{"formula": "BaAg2PbS3", "sg": "P21/c", "xc": "G0W0 with spin-orbit coupling", "calculated band-gap energy [eV]": 2.23}
{"formula": "Hf3Zr6O", "sg": "Cmc21", "case": "(010) surface", "xc": "r2SCAN meta-GGA", "γ_surf [J/m²]": 1.93}
{"formula": "LaAgOSe", "sg": "#129", "xc": "r2SCAN+rVV10", "average volume per atom [Å³/atom]": 19.7}
{"formula": "NbNiGe", "sg": "Pnma", "xc": "DFT (PBEsol)", "bulk elastic modulus [GPa]": 209}
{"formula": "PuGe3", "sg": "#221", "xc": "r2SCAN meta-GGA", "formation energy per atom [eV per atom]": -0.39}
{"formula": "Y3GaO6", "sg": "#36", "xc": "the study of doping limits (r2SCAN, against HSE06's band edges)", "n-type dopability limit below the conduction-band minimum (CBM) [eV]": 0.86}
{"formula": "ErPdIn", "sg": "P-62m", "xc": "r2SCAN+rVV10", "bulk elastic modulus [GPa]": 104}
{"formula": "KPb4Se5", "sg": "#12", "xc": "r2SCAN+rVV10", "formation energy per atom [eV per atom]": -0.73}
{"formula": "Be15InSi16As32", "sg": "#82", "xc": "r2SCAN meta-GGA", "bulk elastic modulus [GPa]": 83}
{"formula": "Mg3HgTe4", "sg": "#121", "xc": "DD-RSH-CAM with spin-orbit coupling", "offset of the lowest direct gap above the band gap calculated with DD-RSH-CAM [eV]": 0.00}
{"formula": "Gd2HgS4", "sg": "#122", "xc": "r2SCAN meta-GGA", "formation energy per atom [eV per atom]": -1.70}
{"formula": "Bi13O20", "sg": "#197", "xc": "r2SCAN meta-GGA", "shear elastic modulus [GPa]": 33, "Young's modulus E [GPa]": 83}
{"formula": "YHf3N4", "sg": "#65", "xc": "r2SCAN meta-GGA", "average volume per atom [Å³/atom]": 12.2}
{"formula": "TaMo5", "sg": "#65", "xc": "r2SCAN meta-GGA", "magnetization M [μ_B/atom]": 0.00}
{"formula": "Sc3ZrO", "sg": "#123", "xc": "r2SCAN+rVV10", "shear elastic modulus [GPa]": 38, "Young's modulus E [GPa]": 99}
{"formula": "CaTi2SnO6", "sg": "#31", "xc": "derived from a search for surface states (r2SCAN)", "remark": "may differ on a face or cut of like energy", "semilocal Eg(surface)/Eg(bulk) [%]": 100}
{"formula": "BaCu10P4", "sg": "C2/m", "case": "interstitial B", "xc": "r2SCAN meta-GGA", "binding energy of an extra boron atom to the host lattice [eV]": -1.42, "change in cell volume induced by one extra boron atom [Å³]": 17.9, "difference in total cell magnetic moment (with minus without one interstitial B atom) [μ_B]": 0.00}
{"formula": "Y2Co3Ga9", "sg": "#63", "xc": "r2SCAN meta-GGA", "average volume per atom [Å³/atom]": 15.4}
{"formula": "TaNb2B4", "sg": "#71", "xc": "r2SCAN meta-GGA", "D_calc [g/cm3]": 9.35, "decomposition energy ΔEd (compound minus competing phases) [meV atom⁻¹]": 15, "cohesive energy [eV per atom]": 7.34, "density of states at the Fermi energy [per eV per atom]": 0.27}
{"formula": "Ir3Si2", "sg": "#164", "case": "dilute Ag impurity", "xc": "r2SCAN meta-GGA", "solution enthalpy ΔH_sol of silver [eV]": 1.60, "Ag dissolution enthalpy under solute-saturated conditions [eV]": 1.60, "misfit volume of Ag [Å³]": 4.3}
{"formula": "BaMg8Zn15S24", "sg": "#1", "xc": "r2SCANh", "magnetization M [μ_B/atom]": 0.00}
{"formula": "B2 OsAl", "xc": "r2SCAN meta-GGA", "D_calc [g/cm3]": 13.40, "cohesive energy [eV per atom]": 6.30, "density of states at the Fermi energy [per eV per atom]": 0.619, "experiment": "density 13.288 g/cm³ (X-ray)"}
{"formula": "(001)-oriented low-temperature Mn4Al11 surface", "xc": "r2SCAN meta-GGA", "Ead (intact N2, r2SCAN) [eV]": -0.40}
{"formula": "quicklime", "case": "lithium interstitial defect (Li_i)", "xc": "a hydrogen-like model (on r2SCAN's band mass)", "remark": "a hydrogen-like estimate", "defect donor level below the conduction band edge [eV]": 0.04, "depth of the deepest CTL from the closest band edge [eV]": 0.04}